Computed values

At the MACE-MPA-0 (machine-learned potential) level, Ga3P2N (Cmc21) shows a volume per atom of 17 Å3/atom.